Simulation summary

[HSE06@PBE] Li4NH (space group I41/a), (001) surface, 7.4 Å film: ionization potential (IP) = 3.22 eV
[GGA-PBE] trigonal TiSiC₂(112̄0) surface (space group P3m1, trigonal), thickness t = 6.4 Å: ionization potential (IP) = 4.51 eV
[GGA-PBEsol] akimotoite (MgSiO3) (space group R-3), (11-20) surface, 7.1 Å film: ionization potential (IP) = 6.65 eV
[PBE0@PBE] monoclinic TeSe₅(100) surface (space group C2, monoclinic), thickness t = 5.3 Å: ionization potential (IP) = 6.48 eV
[PBE+D3] tetragonal ordered CdS₀.₅Se₀.₅(110) surface (space group P4/mmm, tetragonal), thickness t = 11.0 Å: ionization potential (IP) = 5.17 eV
[GGA-PBEsol] monoclinic GdGaO₃(001) surface (space group C2/m, monoclinic), thickness t = 5.8 Å: ionization potential (IP) = 6.78 eV
[GGA-PBE] alpha-cristobalite SiO₂(001) surface, thickness t = 8.8 Å: ionization potential (IP) = 8.09 eV; vs experiment: SiO2 (amorphous): ionisation energy 9.4 eV
[GGA-PBE] trigonal LaYO₃(112̄0) surface (space group P3m1, trigonal), thickness t = 7.6 Å: ionization potential (IP) = 4.17 eV
[HSE] orthorhombic ordered In₀.₄Ga₀.₆Sb(100) surface (space group Imm2, orthorhombic), thickness t = 8.9 Å: ionization potential (IP) = 4.97 eV
[WC] Sn₃PbS₂Se₂, 2D form (remark: doubtful): ionization potential (IP) = 4.45 eV
[GGA-PBEsol] orthorhombic HfGeO₄(100) surface (space group Cmmm, orthorhombic), thickness t = 9.8 Å: ionization potential (IP) = 7.72 eV
[PW91] monoclinic ordered Sb₂S₁.₅Te₁.₅(010) surface (space group C2/m, monoclinic), thickness t = 8.2 Å: ionization potential (IP) = 4.93 eV
[rev-vdW-DF2] trigonal FeCl₃ (space group P312, trigonal), 2D form, 2-layer stack: ionization potential (IP) = 7.22 eV
[WC] tetragonal Na₄SnS₄(001) surface (space group P4̄2₁c, tetragonal), thickness t = 10.5 Å: ionization potential (IP) = 5.72 eV
[HSE06@PBE] zinc-blende GaN (space group F-43m), (110) surface, 20.7 Å film: ionization potential (IP) = 6.62 eV; vs experiment: GaN (P63mc): ionisation energy 7.5 eV (p-type; sum of electron affinity and band gap)
[GGA-PBE] orthorhombic ordered Hf₀.₅Ti₀.₅O₂(010) surface (space group P2₁2₁2, orthorhombic), thickness t = 7.6 Å: ionization potential (IP) = 6.45 eV
[PBE+D3(BJ)] rhombohedral PbCdTe₂ (space group R3m, rhombohedral), 2D form, 2-layer stack (remark: doubtful): ionization potential (IP) = 5.07 eV
[rev-vdW-DF2] Ge2TeSe (space group Pmc21), sheet, 3 layers (remark: doubtful): ionization potential (IP) = 4.28 eV
[RPBE] 3C-SiC (space group F-43m), (110) surface, 9.3 Å film, hydrogen-capped: ionization potential (IP) = 4.94 eV
[WC] rhombohedral Tl₃AsSe₃(112̄0) surface (space group R3m, rhombohedral), thickness t = 14.7 Å: ionization potential (IP) = 4.55 eV
[HSE06@PBE] Bi2Sb2S3Te3 (space group Cm), sheet, 2 layers: ionization potential (IP) = 5.20 eV
[DFT-LDA] ScAlN2 (space group R3m), (11-20) surface, 8.1 Å film: ionization potential (IP) = 4.47 eV
[GGA-PBE] alpha-GeTe (space group R3m), (11-20) surface, 16.9 Å film: ionization potential (IP) = 4.76 eV
[PBE+D3(BJ)] orthorhombic Ga₃As₂Sb(010) surface (space group Imm2, orthorhombic), thickness t = 18.8 Å: ionization potential (IP) = 4.56 eV
[HSE] hexagonal BaAgAs(112̄0) surface (space group P6₃/mmc, hexagonal), thickness t = 4.6 Å: ionization potential (IP) = 3.71 eV
[GGA-PBE] zinc-blende Si₀.₅Ge₀.₅(110) surface (space group F4̄3m, cubic), hydrogen-terminated film, 9.8 Å thick: ionization potential (IP) = 4.53 eV
[HSE06@PBE] MgSiP2 (space group Pna21), (010) surface, 12.1 Å film: ionization potential (IP) = 6.12 eV
[DFT-LDA] CaAl2PbSi (space group P3m1), (11-20) surface, 6.5 Å film: ionization potential (IP) = 4.12 eV
[GGA-PBE] ScNbSi2 (space group Pmn21), (010) surface, 13.9 Å film: ionization potential (IP) = 2.30 eV
[rev-vdW-DF2] In3GaS4 (space group Cm), sheet, 2 layers (remark: doubtful): ionization potential (IP) = 6.40 eV
[r2SCAN+rVV10] rhombohedral LaY₄N₅(112̄0) surface (space group R3̄m, rhombohedral), thickness t = 3.5 Å: ionization potential (IP) = 2.72 eV
[vdW-DF-C09] orthorhombic Ta₂O₅(010) surface (space group Pmmn, orthorhombic), thickness t = 19.5 Å: ionization potential (IP) = 5.43 eV